Task: estimate the ωB97M-V//r2SCAN+rVV10 result for the reaction O-Ni(C5H5)* + H2O → O-Ni(OH)* + CpH (co-reactant's ligand exchange; following O-H* + NiCp2 → O-Ni(C5H5)* + CpH; the grafted Ni is bonded to one O of the surface) on hydroxylated α-cristobalite SiO2(101) with 4.9 single silanols per nm² (1.63 nm² slab cell) (remark: r2SCAN+rVV10 missed its lab check on barriers; a higher saddle may lie on the way).
Answer: transition-state energy relative to the adsorbed state 1.45 eV, saddle-point energy relative to the separated reactants 0.61 eV, reverse activation energy from the adsorbed products 0.51 eV and overall reaction barrier, maximum energy rise from any state to a subsequent state, including product desorption 1.45 eV